Crystal, Symmetry, System, Method, Remark, Result
SiO₂, "P6₂22, No. 180", 10 GPa, LDA, doubtful, hole mass (harmonic mean over directions) 2.154 m_e
CaSr₂F₆, "Immm, No. 71", (001) in-plane biaxial strain of +3.6%, GGA-PBEsol, without LO-TO splitting, highest zone-center phonon frequency 325 cm⁻¹
InGaSb2, P3m1, -1% biaxial strain in the (0001) plane, LDA, -, lowest optical phonon at the zone centre (negative if imaginary) 30.75 cm⁻¹
BiLiCs₂Cl₆, "P4/mmm, No. 123", -, PET-OMat-S (machine-learned potential), -, shear modulus (Hill average) 8.47 GPa; Young's modulus (Hill average) 21.77 GPa; elastic constant C11 50.06 GPa; elastic constant C12 9.75 GPa; elastic constant C13 10.01 GPa; elastic constant C33 15.53 GPa